According to G0W0@r2SCAN (with r2SCAN's spin-orbit coupling added), LuBiO4 (lutetium bismuth oxide) [P2/c] has a calculated lowest direct energy gap at the G0W0 level including spin–orbit interaction of 2.06 eV and a calculated E_g,dir − E_g (G0W0+SOC) of 0.04 eV.